Calculated properties

* ScGa2AlO6 (R3): GGA-PBE density 4.983 g/cm³, mean distance to the nearest neighbour 1.945 Å, lattice constant a 5.076 Å, lattice constant c 13.77 Å, mean distance from the Ga site to its 6 nearest neighbours 2.049 Å
* In2AlN2Sb (Imm2): PET-OMat-S (machine-learned potential) volume 19.6 Å³/atom
* TaMo3 (Cmmm): PW91 theoretical band gap 0.00 eV
* Ca2Mg2HfScGe4 (Amm2), +1.6% biaxial strain in the (001) plane, other dimensions held: GGA-PBEsol density of states within about 0.2 eV of the Fermi level 0.363 states/eV per atom, energy relative to the unstrained cell 5.097 meV/atom, mean in-plane stress, positive in tension 2.590 GPa
* InAlO3 (P63/mmc): GGA-PBEsol hole mass (harmonic mean over directions) 1.442 m_e
* ordered ZnS0.5Se0.5 (P-4m2): GGA-PBE energy of formation -0.75 eV/atom
* TaW3C2 (P6_3/mmc), at 4 GPa: GGA-PBEsol change in volume -1.272 %
* CrMn3Ge4 (R3): GGA-PBE energy of formation -0.08 eV/atom
* HfZrGe2Se8 (P2): HSE06@PBE theoretical smallest direct gap 1.399 eV
* ordered Si0.5Ge0.5 (R-3m), +3% uniaxial strain along [11-20], other dimensions held: GGA-PBEsol mean distance to the nearest neighbour 2.408 Å, shortest distance from Ge to its first shell of neighbours 2.419 Å, longest distance from Ge to its first shell of neighbours 2.461 Å
* TiSi (Cmmm), -1.2% uniaxial strain along [001]: GGA-PBE theoretical band gap 0.00 eV; vs experiment: unstrained TiSi (Pnma): band gap = 0 eV (metallic, no gap)
* wurtzite-derived ZnSiN2, -3% uniaxial strain along [001], other dimensions held: GGA-PBEsol theoretical smallest direct gap 3.808 eV